Computed values

PBEsol on rescaled r2SCAN geometries run on Nb3Al (triniobium aluminide) (Pm-3n, No. 223), isolated 0.72 nm thick (100) slab, slab of 5 atomic layers ending in aluminum/niobium planes on both sides (remark: not checked against measurements) finished: energy per atom relative to the bulk crystal at 0 K (excess atoms referenced to Al metal) = 0.630 eV/atom, excess energy per unit nominal surface area at 0 K with metallic aluminum as the reference for surplus atoms = 2.08 J/m^2
B3LYP-D4/C-PCM run on H2O2-mediated In–O bond scission in the In2O3 model cluster InCl2(H2O)-OIn(OH)2(H2O) in water without cleavage of the etchant's O–O bond, 3 added explicit waters, c(etchant) = 1 mol/L, via initial addition of the new group to the metal (remark: this method missed its lab check; the metal has fewer neighbors than in many solids, so may react far more easily than its film; the metal may hold too few waters; ωB97M-V's barriers on metals are below measured ones; forms with a further bridge, which can be much lower, were left out) finished: G(top) − G(bottom) at 25 °C for the two points that set the ωB97M-V barrier = 31.3 kJ/mol
ωB97M-V/SMD//B3LYP-D4 with no outer waters run on WO3(C2H4O2)(H2O)²⁻ (aq), distorted octahedral, singlet, ligand bound by 2 alcohol O; ligand, in any protonation state: ethylene glycol finished: orbital energy of the HOMO = -8.998 eV, energy of the lowest unoccupied molecular orbital (which may be diffuse) = 1.100 eV, continuum-model energy of solvation = -959.9 kJ/mol, electric dipole moment μ (centre-of-mass origin) = 11.04 D
r2SCAN+rVV10 run on bare Ir(111), band of the antisymmetric C-H stretch of CH3 bonded to Pt (4 modes per cell) at the reacting site after the step Pt(MeCp)Me3 → Pt(MeCp)Me2* + Me*, 1.0 nm² cell (remark: not checked against measurements; other bonds also changed, which the equation doesn't show; the product may have lower forms) finished: infrared band strength per cell for out-of-plane polarisation = 20 km/mol
RPBE ΔSCF on r2SCAN+rVV10 geometries run on bare C54-TiSi2(001), Si atom (bonded to O and 3 C) of intact adsorbed SiMe3(OMe), coverage 0.64 per nm² (remark: its lab check passed, but had no case like this; the thin slab distorts; the surface is metastable, as it has a lower form; at best metastable, as a reacted form is lower; a bond of the surface opens; the hole is probably overscreened in this small cell) finished: Si 2p3/2 core-level binding energy (CLBE, Fermi-level reference, aligned to one measured peak) = 102.23 eV, Si 2p3/2 binding energy shift relative to the substrate peak = 3.15 eV
HSE06 ΔSCF on r2SCAN+rVV10 geometries run on clean Si0.5Ge0.5(100)-p(2×2) with buckled dimers, C atom (in C8H13Pt; bonded to 3 H and C) of reacted Pt(MeCp)Me3 (split into C8H13Pt (on Ge and Si) and CH3 (on Si)), coverage 0.82 × 10¹⁴ cm⁻² (remark: its lab check passed, but had no case like this; one random arrangement of the alloy; other products may be lower) finished: EB(C 1s) (adsorbate-free surface E_vac = 0, calibrated to one experimental line) = 290.32 eV
r2SCAN run on oxygen interstitial defect in amorphous In-Ga-Zn oxide of metal composition In:Ga:Zn = 3:1:2, site mean, EF set to the CBM, μ = ½E(O2) (remark: a learned potential made the glass; not checked against measurements, and a related check on crystals missed) finished: formation energy at charge -2 = -0.48 eV
harmonic transition-state theory on RPBE//rev-vdW-DF2 run on reaction CoCp2* → Co(cyclo[CCHCHCHCH])(Cp)* + H* on Co/Si-terminated CoSi(100) precovered with 6.4 Cl per nm², 1.56 nm² of surface per periodic cell (remark: any barrier to entering the layer is left out; may be too fast, as any rise to the separated fragments isn't counted) finished: common logarithm of the reaction probability per surface collision from the gas phase at 300 °C, layer blocking not included = -11.6
PBE0-D3(BJ)//ωB97X-D3(BJ) run on gas-phase dissociative electron attachment e⁻ + Te(OH)(OtBu) → Te(OtBu) + OH⁻ (remark: not checked against measurements) finished: 0 K thermochemical limit for the reaction = 1.19 eV
LAK on r2SCAN geometries run on amorphous In-Zn mixed oxide with a molar In-to-Zn ratio of 5:1, O atom (bonded to 4 In; 3.40 Å from the defect) at an O vacancy with one H 4.1 Å away (charge +1; as H on metal; the missing O was bonded to 4 In; the metals nearest to the vacant site are In at 2.2 Å, In at 2.3 Å, In at 2.5 Å, In at 2.7 Å and Zn at 2.9 Å) (remark: such values missed their lab check; a learned potential made the glass; the sign means little, as η is near 1) finished: C_Q (e²qQ/h) of ¹⁷O = -2.79 MHz
HSE06 run on beta-gallium(III) oxide, substitutional W impurity at the Ga site (W_Ga), charge 0, spin 3/2, on the Ga site with 6 O at a mean 2.00 Å, about Cs symmetry, nucleus: Ga with 4 O at 1.82 to 1.86 Å, 3.4 Å from the atom with the most spin, mean of 2 alike (remark: the isotropic part lacks core polarization) finished: gallium-69 hyperfine parameter along the principal axis of weakest coupling = 24.8 MHz, gallium-69 hyperfine parameter along the principal axis of second-strongest coupling = 24.9 MHz, largest-magnitude principal value of the ⁶⁹Ga hyperfine tensor = 27.7 MHz
RPBE//r2SCAN+rVV10 run on SiO2(101) surface (α-cristobalite) bearing 4.9 OH/nm² as single silanols, reaction O-W(NtBu)2(NMe2)* + OH → O-W(NtBu)2(OH)* + NMe2 (ligand's substitution by a radical; following O-H* + W(NtBu)2(NMe2)2 → O-W(NtBu)2(NMe2)* + HNMe2; the grafted W is bonded to one O of the surface), cell cross-section 1.63 nm² parallel to the surface (remark: not checked against measurements; the surface has already gained unpaired spins) finished: energy of adsorption before reaction, with negative values for bound states = -0.98 eV
r2SCAN+rVV10 run on polar orthorhombic (Pca21) ZrO2 with Y on 6.25% of the cation sites and H on 3.12% of the anion sites, zero external stress, one Zr30Y2O62H2 SQS supercell, one domain, index 1 for the long axis and 3 for the polar axis, pointing along P relative to fluorite (remark: not checked against measurements) finished: elastic stiffness C11 = 361 GPa, elastic stiffness C22 = 376 GPa, elastic stiffness C33 = 367 GPa, elastic stiffness C23 = 125 GPa, elastic stiffness C13 = 109 GPa, elastic stiffness C12 = 143 GPa
HSE06 at r2SCAN's lattice run on 4H-silicon carbide (P6_3mc, No. 186), Ti–Cl complex (Ti_Si–Cl_C), 4H polytype, charge -1, Cs symmetry, atom: the defect's Cl, with 3 Si and 1 Ti as neighbours (remark: the ground state's spin is unsure) finished: largest wavenumber from the one-atom partial Hessian (rest of the lattice frozen) = 304 1/cm
r2SCAN+rVV10 run on rutile-type TiO2 with 1 Ga and 1 V substituted on the Ti sublattice per 16-formula-unit cell, most stable configuration found, cell and ions fully relaxed, Cm symmetry (remark: not checked against measurements) finished: effective number of nearest neighbors around V = 4.8, greatest distance of any V atom from its ideal site = 0.21 Å, average Ga bond length = 1.969 Å, shortest Ga bond length = 1.952 Å, effective number of nearest neighbors around Ga = 6, greatest distance of any Ga atom from its ideal site = 0.07 Å
rev-vdW-DF2 run on H2 adsorbed on Mo(110) already carrying 6.2 I adatoms per square nanometre, 1.12 nm² of surface per periodic cell (remark: this method missed its lab check on clean surfaces) finished: binding energy to the surface (negative if bound) = -0.18 eV
HSE06 run on cubic boron nitride, Mo at an interstitial site (Mo_i), neutral charge state (remark: from a small supercell, whose images affect the defect strongly) finished: smallest eigenvalue of the on-site force-constant matrix of Mo = 69.9 eV/Å², intermediate principal value of the onsite force-constant tensor Φii of the molybdenum atom = 73.6 eV/Å², on-site force constant of Mo along the stiffest direction = 80.8 eV/Å²
r2SCAN+rVV10 run on bare Cu2O(111), N atom (in C5H8N2; bonded to 3 C; one of 2 alike) of reacted 1,3-dimethylimidazol-2-ylidene (turned into C5H8N2O (with O from the slab, with no bond to the surface)), coverage 0.81 per nm² (remark: another termination may be more stable; the surface is metastable, as it has a lower form; includes a rearrangement of the slab; other products may be lower) finished: N-C bond length (min) = 1.36 Å, maximum N–C bond length = 1.45 Å, height above the topmost non-hydrogen atom of the adsorbate-free surface = 2.4 Å
PBEsol run on (0001)-oriented β-Si3N4 with 6.0 NH2 and 6.0 NH surface species per nm², band of the rock of CH3 bonded to C (mixed with the rock of CH2 bonded to C and N; the lower in wavenumber of 2 such; one mode per cell) at the reacting site before the step N-Hf(NH2)(NEtMe)2* + NH3 → N-Hf(NH2)2(NEtMe)* + HNEtMe (earlier: Hf(NEtMe)4 binds at N-H and loses NEtMe as HNEtMe, then NH3 replaces the grafted group's NEtMe with NH2, releasing HNEtMe), cell covering 1.5 square nanometres (remark: such values missed their lab check in r2SCAN+rVV10) finished: harmonic frequency ω = 764 1/cm
rev-vdW-DF2 run on additional H atom adsorbed on the Si-terminated (112) surface of tetragonal WSi2 carrying 7.2 preadsorbed H per nm², 1.24 nm² of surface per periodic cell (remark: the layer rearranges into a higher form than its reference, and a lower one may exist) finished: minimum adsorbate–surface H–Si distance = 1.50 Å
r2SCAN run on ZrN (Fm-3m), free-standing 2.29 nm thick (100) film, 10 atomic layers, 300 K, current along [011] (remark: not checked against measurements) finished: conductance per unit width in the ballistic limit = 30.8 G₀/nm, Sharvin conductance per unit area = 1.04 ×10¹⁵ S/m², ballistic conductance per area normalized to the bulk value = 0.923, σ/σ_bulk (same constant τ) = 0.833
HSE06 run on diamond cubic silicon (Fd-3m, No. 227), Ca at an interstitial site (Ca_i), charge 0, spin 1, about C3v symmetry, nucleus: Si with 4 Si at 2.36 Å, 7.07 Å from the atom with the most spin, mean of 6 alike (remark: probably depends on the cell's size; rough, as it's sensitive to the k-mesh; the isotropic part lacks core polarization) finished: isotropic HFCC of ²⁹Si = -10.2 MHz, axial spin-dipolar term b of the ²⁹Si A-tensor (A∥ = a_iso + 2b) = -0.08 MHz
r2SCAN run on amorphous In-Ga mixed oxide with a molar In-to-Ga ratio of 1:2, In atom (bonded to 6 O; 3.97 Å from the defect) at an O vacancy holding two H (charge +2; as one H on metal and a hydroxyl; the missing O was bonded to 3 Ga; nearest metals Ga at 1.8 Å, Ga at 2.3 Å, Ga at 2.7 Å, Ga at 3.0 Å and Ga at 3.0 Å) (remark: such values missed their lab check, which had only other elements; a learned potential made the glass) finished: ¹¹⁵In quadrupolar coupling constant C_Q = 152 MHz, asymmetry ηQ of the quadrupole coupling tensor = 0.31
RPBE run on O2 adsorbed on bare Ru(10-10), coverage 1.09 per nm², reacted: split into 2 × O (on Ru), 1 O-O bond opened (remark: the same calculation in r2SCAN+rVV10 missed its lab check; other products may be lower) finished: adsorption energy with surface reaction, referenced to the gas-phase molecule (exothermic negative) = -4.87 eV